compound  symmetry  system  functional  remark  result  measured
D019 trinickel aluminide  -  -  SevenNet-l3i5 (machine-learned potential)  -  ΔE_f -0.4 eV atom⁻¹  Ni3Al (cubic, Pm-3m): formation enthalpy = -153.1 kJ/mol (298 K)
Li6CoSn2  P-62m  -  PET-OMat-S (machine-learned potential)  -  C44 11.35 GPa; Poisson's ratio (Voigt–Reuss–Hill average) 0.265; polycrystalline longitudinal elastic wave velocity v_l 3.987 km/s; aggregate shear-wave velocity V_S 2.253 km/s; elastic Debye temperature θ_D 285.3 K  -
YNbCoAu  Amm2  -  GGA-PBEsol  -  N(E) within ~0.2 eV of E_F 0.524 states/eV per atom; avg. Fermi velocity v_F 3.435 10⁵ m/s  -
silver metaantimonate  Fd-3m, no. 227  -  GGA-PBE  -  polycrystalline longitudinal elastic wave velocity v_l 5.612 km/s; aggregate shear-wave velocity V_S 3.067 km/s; elastic Debye temperature θ_D 420.7 K  -
KLiO2  P63/mmc  -  GGA-PBEsol  without LO-TO splitting  highest optical phonon frequency at Γ 789 cm-1  -
RhCo  R-3m  -  GGA-PBEsol  -  N(E) within ~0.4 eV of E_F 1.411 states/eV per atom; maximum atom-resolved spin moment 1.619 Bohr magnetons  -
NiAs-type CrTe  P63/mmc  +2% uniaxial strain along [11-20], other dimensions held  SCAN  -  N(E) within ~0.2 eV of E_F 0.350 states/eV per atom; avg. Fermi velocity v_F 4.584 10⁵ m/s; spin polarization near the Fermi level 100 %; maximum atom-resolved spin moment 4.000 Bohr magnetons  unstrained CrTe (NiAs type, P63/mmc): ordered moment = 2.45 μB (for Cr)
Al1 In2 N6 Sc3  C2/m, no. 12  (001) in-plane biaxial strain of -2.4%, no out-of-plane cell relaxation  GGA-PBEsol  -  mean nearest-neighbor separation 2.151 Å; minimum first-shell coordination distance d_min of N 2.080 Å; longest N–neighbour distance in the first coordination sphere 2.324 Å  -